At the ωB97M-V//ωB97X-D3(BJ) level, gaseous P(OH)3 (name: trihydroxyphosphine) shows a O 2p share of the orbital emptied by vertical ionization of 37 %, a P 3p share of the orbital emptied by vertical ionization of 32 %, a P 3s share of the orbital emptied by vertical ionization of 23 % and a root-mean-square radius of the orbital emptied by vertical ionization of 1.6 Å.